Computed values

| crystal | space group | case | functional | result |
|---|---|---|---|---|
| ScTaBi | I4/mmm | - | optPBE-vdW | electronic DOS in a window of about ±0.2 eV centered on the Fermi energy 0.714 states/eV per atom |
| Pd$_3$Pt$_3$Rh$_2$ | No. 21 | - | MGGAC | electronic DOS in a window of about ±0.2 eV centered on the Fermi energy 1.727 states/eV per atom |
| Al$_3$Fe$_5$ | No. 229 | +1% (001) biaxial strain | PBEsol | electronic DOS in a window of about ±0.2 eV centered on the Fermi energy 0.992 states/eV per atom; spin polarization around the Fermi energy -42.87 %; highest spin moment of any atom 2.146 Bohr magnetons; MCA energy (positive for easy-axis anisotropy) 0.008 meV/atom; volumetric magnetocrystalline anisotropy K$_{mc}$ (positive for easy axis, negative for easy plane) 0.117 MJ/m³; μ$_{orb}$ of the most magnetic element 0.032 Bohr magnetons |
| Cu$_2$Sn$_2$Y | No. 129 | - | MS0 | electronic DOS in a window of about ±0.2 eV centered on the Fermi energy 0.294 states/eV per atom |